Calculated properties

formula, space group, case, theory, remark, result
Ca₃W₂N₆, I4/mmm, -, DFT-r2SCAN, has imaginary modes; without LO-TO splitting, highest Γ-point phonon frequency 941 cm^-1
ScAlN2, Pmc21, electrons, PBEsol on HSE06 bands, "Along at least one direction, the mobility isn't converged; The power factor isn't converged with the carriers' mesh of wavevectors", transport effective mass at room temperature 0.80 m_e; DOS effective mass including valley degeneracy at room temperature 0.82 m_e; effective density of states N_eff at room temperature 1.9 ×10¹⁹ per cm³; model-predicted Seebeck coefficient α at a doping level of 1e18 cm⁻³ and T = 300 K -460 uV/K; high-frequency dielectric constant ε∞ 5.10; static relative permittivity 11.8
K2Mg3Cl8, C2/m, -, r2SCAN+rVV10, -, specific heat at constant volume at 298 K 0.696 J/(g K)
GeF₂, Pnma, free carriers (electrons), HSE06 + SOC, -, thermoelectric power at 900 K and a carrier density of 1e+18 cm⁻³ -694 uV/K; thermoelectric power at 900 K and a carrier density of 1e+19 cm⁻³ -495 uV/K; thermoelectric power at 900 K and a carrier density of 1e+20 cm⁻³ -300 uV/K; thermoelectric power at 900 K and a carrier density of 1e+21 cm⁻³ -124 uV/K